First-principles data

a near-interface Ga dangling bond backed by three N, HfO2 on GaN(0001) (0.7 Å into the GaN from interface 1, the Ga face, (0001), of GaN against HfO2, total charge 0, reaction: Ga• + H2O → Ga-OH + H) was studied in HISS (remark: one path at one site in one model; the end was held apart, and is no minimum; the released atom ends up bonded, not free; not checked against measurements), where its energy of the reaction-path end point relative to the neutral dangling bond and H2O at infinite separation equals 0.43 eV.